* gaseous W(CO)4(PMe3)⁻, doublet, anion of: tetracarbonyl(trimethylphosphine)tungsten: ωB97X-D3(BJ) max Hirshfeld ρ_spin on one CO ligand 0.27, Hirshfeld α − β electron population of the P(CH₃)₃ ligand 0.08